Simulation summary

crystal, method, remark, AF thermal conductivity at 300 K [W/(m K)], heat diffusivity at 300 K [mm²/s]
amorphous SiO2/Nb2O5-doped TiO2 (9.3 mol% SiO2 and 3.6 mol% Nb2O5), r²SCAN+rVV10, a learned potential made the glass; this method failed its lab check; its conductivities tend to be low, 1.15, 0.448
amorphous Sb0.5Te0.25Se0.25, r²SCAN+rVV10, a learned potential made the glass; this method failed its lab check; its conductivities tend to be low, 0.162, 0.132
"amorphous In2O3-SnO2-Ga2O3-Al2O3 (38.4 mol% In2O3, 14.4 mol% Ga2O3 and 7.2 mol% Al2O3, balance SnO2)", r²SCAN+rVV10, a learned potential made the glass; this method failed its lab check; its conductivities tend to be low, 0.783, 0.316
"amorphous In2O3-ZnO-GeO2 (20.8 mol% ZnO and 19.2 mol% GeO2, balance In2O3)", r²SCAN+rVV10, a learned potential made the glass; this method failed its lab check; its conductivities tend to be low, 0.746, 0.301
amorphous As30Te56Se14, r²SCAN+rVV10, a learned potential made the glass; this method failed its lab check; its conductivities tend to be low, 0.135, 0.110
"amorphous Nb2O5-SiO2-GeO2 (29.8 mol% GeO2 and 24.2 mol% Nb2O5, balance SiO2)", r²SCAN+rVV10, a learned potential made the glass; the cells have voids; this method failed its lab check; its conductivities tend to be low, 0.628, 0.355
amorphous Se60Ge25Sb15, r²SCAN+rVV10, a learned potential made the glass; this method failed its lab check; its conductivities tend to be low, 0.158, 0.120
amorphous S38Ge23Sb20Te19, r²SCAN+rVV10, a learned potential made the glass; this method failed its lab check; its conductivities tend to be low, 0.164, 0.123
amorphous La51Zr42Ge7 oxide, r²SCAN+rVV10, a learned potential made the glass; this method failed its lab check; its conductivities tend to be low, 0.774, 0.347
amorphous Se54As25Te21, r²SCAN+rVV10, a learned potential made the glass; this method failed its lab check; its conductivities tend to be low, 0.145, 0.112
"amorphous Ta2O5-Bi2O3-TiO2 (21.4 mol% TiO2 and 12.5 mol% Bi2O3, balance Ta2O5)", r²SCAN+rVV10, a learned potential made the glass; this method failed its lab check; its conductivities tend to be low, 0.686, 0.307
"amorphous Al2O3-TiO2-HfO2 (28.1 mol% TiO2 and 23.7 mol% HfO2, balance Al2O3)", r²SCAN+rVV10, a learned potential made the glass; this method failed its lab check; its conductivities tend to be low, 1.15, 0.448
amorphous Zr88Y12 oxynitride with 23% N, r²SCAN+rVV10, a learned potential made the glass; this method failed its lab check; its conductivities tend to be low, 1.00, 0.414
amorphous Zn0.6In0.4O1.2, r²SCAN+rVV10, a learned potential made the glass; this method failed its lab check; its conductivities tend to be low, 0.766, 0.293
amorphous Si0.65Mg0.35O0.57N0.72, r²SCAN+rVV10, a learned potential made the glass; this method failed its lab check; its conductivities tend to be low, 1.24, 0.564
amorphous Nb2O5-doped Al2O3 (16 mol% Nb2O5), r²SCAN+rVV10, a learned potential made the glass; this method failed its lab check; its conductivities tend to be low, 1.34, 0.534